[r²SCAN] YNiRuGe2 (I-4m2) (remark: metallic, and in good metals electrons carry most of the heat): B/G ratio = 1.95, longitudinal acoustic velocity = 5.48 km s⁻¹, transverse wave speed c_T = 3.03 km s⁻¹, Debye velocity = 3.37 km s⁻¹, θ_Debye = 393 K, minimal lattice thermal conductivity (k_min) = 0.98 W/m-K
[r2SCAN+rVV10] Ag2AuSnSe4 (I-42m) (remark: metallic, and in good metals electrons carry most of the heat): B/G ratio = 5.70, longitudinal acoustic velocity = 3.19 km s⁻¹, transverse wave speed c_T = 1.20 km s⁻¹, Debye velocity = 1.36 km s⁻¹, θ_Debye = 136 K, minimal lattice thermal conductivity (k_min) = 0.35 W/m-K